Computed values

ZrSi$_2$ in Cmcm, no. 63, one Cl atom captured by the Zr monovacancy
functional: r2SCAN meta-GGA
remark: not checked against measurements
common logarithm of the vacancy content per matrix atom that puts half of the Cl in Cl–vacancy complexes at 100 °C: -31.0
common logarithm of the vacancy content per matrix atom that puts half of the Cl in Cl–vacancy complexes at 400 °C: -17.3
common logarithm of the vacancy content per matrix atom that puts half of the Cl in Cl–vacancy complexes at 800 °C: -11.0